Calculated properties

[DFT (LDA)] Ca5ZnPb3 in P63/mcm: calculated E_gap = 0.00 eV
[r2SCAN+D3(BJ)-ATM] ScPdIn₂ in Cmcm: calculated E_gap = 0.00 eV
[MGGAC] CaRuCuSi2, (100) film, about 8 Å thick, with La for the outermost Ca: calculated E_gap = 0.00 eV
[BLYP] MgPb2Sn2Se5 in Imm2, (010) surface, 12.0 Å film: calculated E_gap = 0.78 eV
[DFT (LDA)] AsSeCl in P63mc: calculated E_gap = 0.95 eV
[OFR2] ordered Ga₀.₇₅Al₀.₂₅N in R3m: calculated E_gap = 2.13 eV; vs experiment: Ga0.75Al0.25N (alloy): optical gap = 4.2 eV (film, nanostructure, 10 K, approximate absorption edge, waveguide layer in GaN quantum dot heterostructure, photoluminescence excitation)
[HSE06+D3(BJ)] RhTeBr in P3m1, atomically thin sheet, 1L: calculated E_gap = 2.46 eV
[DFT (PBEsol)] CoPt₂Ni(11-20) in R-3m, 6.7-Å-thick slab: calculated E_gap = 0.00 eV